Compound	Symmetry	System	Theory	Near-Fermi-level density of states (DOS, window half-width ≈ 0.4 eV) [states/eV per atom]
TiTa2Mo5	I4/mmm, tetragonal	neutral tantalum vacancy defect (Vac_{Ta}), supercell of 32 atoms	BEEF-vdW	0.874
Ca8BiSb5	I-4, tetragonal	neutral calcium self-interstitial (Ca_{i}), supercell of 28 atoms	MS-PBEl	0.427
V4W3	I4/mmm, tetragonal	neutral tungsten vacancy defect (Va_{W}) (14-fold site), supercell of 35 atoms	hybrid DFT (HSE06)	0.876
Zr5Sn3Si	P63/mcm, hexagonal	-	r2SCAN+SOC	0.551
ScNi2Cu4	I4/mmm, tetragonal	lutetium atom occupying a scandium lattice site (Lu_{Sc}), substituted fraction x = 1/4	DFT (LDA)	0.664
Zr4C2TeSe	P-6m2	Sn substituting for Zr (site 1 of 2), 1 in 16	DFT (PBEsol)	0.302
Rh4NiSi2	R-3m	As substituting for Si, 1 in 8	DFT (LDA)	0.816
Y6Rh5Ga	C2/m	neutral Ga-on-Rh antisite (site 3 of 3), 24-atom cell	DFT (r2SCAN)	0.521